Computed values

rhombohedral Ta3MoGa2C3 (R3m, #160) by r2SCAN+rVV10 -> magnetic moment per atom 0.00 μB per atom
monoclinic Ag2HgGeSeS3 (Cm, #8) by r²SCAN -> E_b (hydrogenic donor) 6.6 meV, effective donor Bohr radius a_D 75.1 angstrom, static dielectric constant for point-charge screening 14.6
monoclinic Li3Zr12O8N8 (P2/m, #10) by r²SCAN -> shear modulus of elasticity 70 GPa, modulus of elasticity 177 GPa
Os5Ga2Si6 (I4122) by r2SCAN+rVV10 -> computed minimum direct band gap 1.25 eV
Mg5Cd3GaSe9 (P1) by HSEsol -> computed E_g 1.03 eV
(001) monoclinic Y5Ge4Se14 surface (C2/m, #12) by r2SCAN+rVV10 -> surface energy γ 0.13 J/m^2
(001) monoclinic ZrVReO8 surface (P21, #4) by band alignment in G0W0 (on r2SCAN's bands) -> G0W0 ionization potential 9.82 eV, G0W0 electron affinity of the most stable surface 6.27 eV
monoclinic ordered CuSiAsSe0.25S0.75 (Pm, #6), spin polarisation off by HSE06 -> calculated density 4.43 g/cc